DFT results

Within DFT (PBEsol), La2 Nb1 O8 V1 (I$\bar{4}$m2) is found to have a G$_{VRH}$ of 34.16 GPa, a Young's modulus E in the Hill approximation of 93.37 GPa, a frequency of the highest optical mode at Γ in the computed cell of 874.3 1/cm, a mixing enthalpy with respect to I41/amd LaVO$_4$ and I41/amd LaNbO$_4$ of 2.089 meV atom⁻¹, a ν$_{VRH}$ of 0.367 and a polycrystalline longitudinal sound velocity of 5.761 km/s.
Within DFT (PBEsol), MgY2GeO6 (R-3) is found to have a G$_{VRH}$ of 62.80 GPa, a Young's modulus E in the Hill approximation of 163.8 GPa, a single-crystal elastic constant C11 of 283.2 GPa, a single-crystal elastic constant C12 of 125.9 GPa and a single-crystal elastic constant C13 of 53.86 GPa.
Within DFT (PBEsol), Cd1 Mg4 S4 Se1 (I$\bar{4}$m2) is found to have a G$_{VRH}$ of 17.24 GPa, a Young's modulus E in the Hill approximation of 46.92 GPa, a single-crystal elastic constant C11 of 85.95 GPa, a single-crystal elastic constant C12 of 33.72 GPa and a single-crystal elastic constant C13 of 49.72 GPa.
Within PET-OMat-S (machine-learned potential), Al1 Fe2 La1 (R$\bar{3}$m) is found to have a G$_{VRH}$ of 31.86 GPa, a Young's modulus E in the Hill approximation of 83.74 GPa, a single-crystal elastic constant C11 of 147.6 GPa, a single-crystal elastic constant C12 of 69.08 GPa, a single-crystal elastic constant C13 of 37.03 GPa and a single-crystal elastic constant C33 of 110.7 GPa.
Within PET-MAD-S 1.6 (machine-learned potential), Cd4 S1 Se2 Te3 Zn2 (P1) is found to have a G$_{VRH}$ of 17.07 GPa, a Young's modulus E in the Hill approximation of 45.66 GPa, a frequency of the highest optical mode at Γ in the computed cell of 276.3 1/cm, a mixing enthalpy with respect to Cmc21 Cd$_2$ZnSeTe$_2$ and Cmc21 Cd$_2$ZnSeS$_2$ of 11.88 meV atom⁻¹, a ν$_{VRH}$ of 0.337 and a polycrystalline longitudinal sound velocity of 3.550 km/s.
Hf2 O8 Sn1 V1 (Cmm2) was studied in PET-OMat-S (machine-learned potential), where its G$_{VRH}$ equals 96.57 GPa, its Young's modulus E in the Hill approximation equals 249.7 GPa, its ν$_{VRH}$ equals 0.293, its polycrystalline longitudinal sound velocity equals 6.635 km/s, its shear sound speed (polycrystalline) equals 3.590 km/s and its Debye temperature from elastic constants equals 519.7 K.
Within PET-OMat-S (machine-learned potential), Ga1 In1 Zr2 (P4/mmm) is found to have a G$_{VRH}$ of 48.40 GPa, a Young's modulus E in the Hill approximation of 124.2 GPa, a single-crystal elastic constant C11 of 162.0 GPa, a single-crystal elastic constant C12 of 63.75 GPa, a single-crystal elastic constant C13 of 61.15 GPa and a single-crystal elastic constant C33 of 165.8 GPa.
Within PET-OMAD-S (machine-learned potential), Cu1 Hf1 In1 Ni1 (F$\bar{4}$3m) is found to have a G$_{VRH}$ of 54.78 GPa, a Young's modulus E in the Hill approximation of 145.3 GPa, a single-crystal elastic constant C11 of 182.8 GPa, a single-crystal elastic constant C12 of 118.0 GPa, a single-crystal elastic constant C44 of 77.91 GPa and a ν$_{VRH}$ of 0.327.
Within PET-OMat-S (machine-learned potential), Co4Pd (Immm) is found to have a G$_{VRH}$ of 82.40 GPa, a Young's modulus E in the Hill approximation of 210.9 GPa, a ν$_{VRH}$ of 0.280, a polycrystalline longitudinal sound velocity of 5.307 km/s, a shear sound speed (polycrystalline) of 2.933 km/s and a Debye temperature from elastic constants of 426.6 K.
As1 Cs2 Mg2 P1 (P4mm) was studied in DFT (PBEsol), where its G$_{VRH}$ equals 17.47 GPa, its Young's modulus E in the Hill approximation equals 41.35 GPa, its single-crystal elastic constant C11 equals 62.83 GPa, its single-crystal elastic constant C12 equals 7.81 GPa and its single-crystal elastic constant C13 equals 12.58 GPa.
Within EAM (force field), Ag2 Cu3 (C2/m) is found to have a G$_{VRH}$ of 20.63 GPa, a Young's modulus E in the Hill approximation of 58.27 GPa, a ν$_{VRH}$ of 0.412, a polycrystalline longitudinal sound velocity of 3.848 km/s, a shear sound speed (polycrystalline) of 1.485 km/s and a Debye temperature from elastic constants of 205.9 K.
Within PET-OMAD-S (machine-learned potential), B2 ScRu is found to have a G$_{VRH}$ of 48.81 GPa, a Young's modulus E in the Hill approximation of 131.3 GPa, a single-crystal elastic constant C11 of 227.2 GPa, a single-crystal elastic constant C12 of 98.07 GPa, a single-crystal elastic constant C44 of 40.43 GPa and a ν$_{VRH}$ of 0.345. In the lab, it shows a Young's modulus of 155 GPa (B2).
Within HSE12s, Br5 Cs3 Rb1 Tl1 (P1) is found to have a G$_{VRH}$ of 5.66 GPa, a Young's modulus E in the Hill approximation of 14.59 GPa, a frequency of the highest optical mode at Γ in the computed cell of 84.36 1/cm, a mixing enthalpy with respect to I4 Cs$_4$TlBr$_5$ and I4 Rb$_4$TlBr$_5$ of 2.989 meV atom⁻¹, a ν$_{VRH}$ of 0.288 and a polycrystalline longitudinal sound velocity of 2.194 km/s.
Within PET-MAD-S 1.6+D3(BJ) (machine-learned potential), Cs1 F6 Fr1 Pb2 (Fm$\bar{3}$m) is found to have a G$_{VRH}$ of 17.39 GPa, a Young's modulus E in the Hill approximation of 46.30 GPa, a frequency of the highest optical mode at Γ in the computed cell of 460.4 1/cm, a ν$_{VRH}$ of 0.331, a polycrystalline longitudinal sound velocity of 3.243 km/s and a shear sound speed (polycrystalline) of 1.630 km/s.
Within Stillinger-Weber (force field), Hg5Se4Te (R3m) is found to have a G$_{VRH}$ of 17.07 GPa, a Young's modulus E in the Hill approximation of 45.84 GPa, a single-crystal elastic constant C11 of 72.19 GPa, a single-crystal elastic constant C12 of 37.06 GPa, a single-crystal elastic constant C13 of 35.27 GPa and a single-crystal elastic constant C33 of 78.01 GPa.
Pd8CuAu (Cmmm) was studied in PET-OMAD-S (machine-learned potential), where its G$_{VRH}$ equals 45.01 GPa, its Young's modulus E in the Hill approximation equals 125.2 GPa, its frequency of the highest optical mode at Γ in the computed cell equals 226.5 1/cm, its mixing enthalpy with respect to I4/mmm Pd$_4$Cu and I4/mmm Pd$_4$Au equals 0.549 meV atom⁻¹, its ν$_{VRH}$ equals 0.391 and its polycrystalline longitudinal sound velocity equals 4.441 km/s.
Within DFT-LDA, As4 Si1 Sn1 Zn2 (I$\bar{4}$2m) is found to have a G$_{VRH}$ of 39.81 GPa, a Young's modulus E in the Hill approximation of 100.9 GPa, a single-crystal elastic constant C11 of 108.1 GPa, a single-crystal elastic constant C12 of 53.29 GPa, a single-crystal elastic constant C13 of 54.19 GPa and a single-crystal elastic constant C33 of 109.8 GPa.
Within PET-MAD-S 1.6 (machine-learned potential), Cu1 Fr1 Li1 Po2 (I$\bar{4}$m2) (remark: doubtful: it relaxed to a cell whose proportions differ from the given one's by over 8%) is found to have a G$_{VRH}$ of 14.16 GPa, a Young's modulus E in the Hill approximation of 35.33 GPa, a single-crystal elastic constant C11 of 41.46 GPa, a single-crystal elastic constant C12 of 8.38 GPa, a single-crystal elastic constant C13 of 18.61 GPa and a single-crystal elastic constant C33 of 36.81 GPa.
Ga1 Ti3 Zn2 (Cmmm) was studied in MACE-MPA-0 (machine-learned potential), where its G$_{VRH}$ equals 60.77 GPa, its Young's modulus E in the Hill approximation equals 156.3 GPa, its ν$_{VRH}$ equals 0.286, its polycrystalline longitudinal sound velocity equals 5.768 km/s, its shear sound speed (polycrystalline) equals 3.157 km/s and its Debye temperature from elastic constants equals 419.3 K.
Within SevenNet-0 (machine-learned potential), Al2 Mg1 S2 Se1 Te1 (P1) is found to have a G$_{VRH}$ of 17.22 GPa, a Young's modulus E in the Hill approximation of 44.39 GPa, a ν$_{VRH}$ of 0.289, a polycrystalline longitudinal sound velocity of 4.226 km/s, a shear sound speed (polycrystalline) of 2.301 km/s and a Debye temperature from elastic constants of 259.8 K.
Al5 P4 Sb1 (I$\bar{4}$m2) was studied in PET-OMat-S (machine-learned potential), where its G$_{VRH}$ equals 40.06 GPa, its Young's modulus E in the Hill approximation equals 101.7 GPa, its single-crystal elastic constant C11 equals 131.3 GPa, its single-crystal elastic constant C12 equals 32.31 GPa, its single-crystal elastic constant C13 equals 55.22 GPa and its single-crystal elastic constant C33 equals 112.4 GPa.
AgCuAl2 (Cm) was studied in EAM (force field) (remark: doubtful: it relaxed to a cell whose proportions differ from the given one's by over 8%), where its G$_{VRH}$ equals 38.59 GPa, its Young's modulus E in the Hill approximation equals 104.6 GPa, its ν$_{VRH}$ equals 0.355, its polycrystalline longitudinal sound velocity equals 5.369 km/s, its shear sound speed (polycrystalline) equals 2.544 km/s and its Debye temperature from elastic constants equals 340.4 K.
Ba2 Hf1 O1 S3 (Immm) was studied in MACE-MPA-0 (machine-learned potential), where its G$_{VRH}$ equals 26.69 GPa, its Young's modulus E in the Hill approximation equals 69.78 GPa, its ν$_{VRH}$ equals 0.307, its polycrystalline longitudinal sound velocity equals 4.177 km/s, its shear sound speed (polycrystalline) equals 2.204 km/s and its Debye temperature from elastic constants equals 252.9 K.
Ag2 Cl3 Cs1 (Immm) was studied in SevenNet-l3i5 (machine-learned potential), where its G$_{VRH}$ equals 6.63 GPa, its Young's modulus E in the Hill approximation equals 18.19 GPa, its ν$_{VRH}$ equals 0.371, its polycrystalline longitudinal sound velocity equals 2.751 km/s, its shear sound speed (polycrystalline) equals 1.245 km/s and its Debye temperature from elastic constants equals 135.4 K.
Within DFT (PBEsol), SrPbNb2O8 (C2/m) is found to have a G$_{VRH}$ of 22.54 GPa, a Young's modulus E in the Hill approximation of 57.32 GPa, a ν$_{VRH}$ of 0.272, a polycrystalline longitudinal sound velocity of 3.808 km/s and a shear sound speed (polycrystalline) of 2.132 km/s.
Ca1 Pt2 Sn1 Ti1 (I$\bar{4}$m2) was studied in PET-MAD-S 1.6 (machine-learned potential), where its G$_{VRH}$ equals 32.03 GPa, its Young's modulus E in the Hill approximation equals 87.75 GPa, its single-crystal elastic constant C11 equals 136.2 GPa, its single-crystal elastic constant C12 equals 85.78 GPa, its single-crystal elastic constant C13 equals 100.2 GPa and its single-crystal elastic constant C33 equals 190.7 GPa.
Au1 Sb1 Sr2 (Amm2) was studied in DFT (PBEsol), where its G$_{VRH}$ equals 20.73 GPa, its Young's modulus E in the Hill approximation equals 53.40 GPa, its energy per atom referenced to the Fm$\bar{3}$m structure equals 38.10 meV atom⁻¹, its ν$_{VRH}$ equals 0.288, its polycrystalline longitudinal sound velocity equals 3.236 km/s and its shear sound speed (polycrystalline) equals 1.766 km/s.
Cd3Hg2SeTe4 (R3m) was studied in Stillinger-Weber (force field), where its G$_{VRH}$ equals 18.93 GPa, its Young's modulus E in the Hill approximation equals 49.74 GPa, its single-crystal elastic constant C11 equals 71.93 GPa, its single-crystal elastic constant C12 equals 31.77 GPa, its single-crystal elastic constant C13 equals 29.51 GPa and its single-crystal elastic constant C33 equals 74.72 GPa.
Within PET-OMat-S (machine-learned potential), Y2ZrAg3 (P-3m1) is found to have a G$_{VRH}$ of 19.16 GPa, a Young's modulus E in the Hill approximation of 52.77 GPa, a single-crystal elastic constant C11 of 107.7 GPa, a single-crystal elastic constant C12 of 59.58 GPa, a single-crystal elastic constant C13 of 48.76 GPa and a single-crystal elastic constant C33 of 114.7 GPa.
Within PET-OMAD-S (machine-learned potential), rock-salt SnAs (Fm-3m) (at 2 GPa) is found to have a G$_{VRH}$ of 30.90 GPa, a Young's modulus E in the Hill approximation of 81.91 GPa, a single-crystal elastic constant C11 of 153.9 GPa, a single-crystal elastic constant C12 of 40.46 GPa, a single-crystal elastic constant C44 of 20.07 GPa and a ν$_{VRH}$ of 0.326.
Within PET-OMAD-S (machine-learned potential), B2 Sc1 (P6/mmm) (in the AlB$_2$ lattice) is found to have a G$_{VRH}$ of 261.9 GPa, a Young's modulus E in the Hill approximation of 610.9 GPa, a single-crystal elastic constant C11 of 684.6 GPa, a single-crystal elastic constant C12 of 116.0 GPa, a single-crystal elastic constant C13 of 161.3 GPa and a single-crystal elastic constant C33 of 513.7 GPa.
Cs1 K2 O4 Rb1 (C2) was studied in DFT (PBEsol), where its G$_{VRH}$ equals 11.54 GPa, its Young's modulus E in the Hill approximation equals 30.73 GPa, its frequency of the highest optical mode at Γ in the computed cell equals 838.5 1/cm, its mixing enthalpy with respect to C2/c CsKO$_2$ and C2/c RbKO$_2$ equals 1.673 meV atom⁻¹, its ν$_{VRH}$ equals 0.331 and its polycrystalline longitudinal sound velocity equals 3.590 km/s.